DFT results

tetragonal (P42/nmc) Hf0.5Zr0.5O2 with Ho on 6.25% of the cation sites and compensating vacancies on 1.56% of the O sites, stress-free, one quasi-random Hf15Zr15Ho2O63 cell by r²SCAN+rVV10 (remark: not checked against measurements) => VRH bulk modulus 200 GPa, VRH shear modulus 72 GPa
Fe-doped m-Hf0.5Zr0.5O2 (P21/c), 18.8 cat% Fe, with 4.69% compensating O vacancies, σ = 0, single SQS configuration, Hf13Zr13Fe6O61 by r²SCAN+rVV10 (remark: not checked against measurements; an electronic state is unsure) => VRH bulk modulus 182 GPa, VRH shear modulus 82 GPa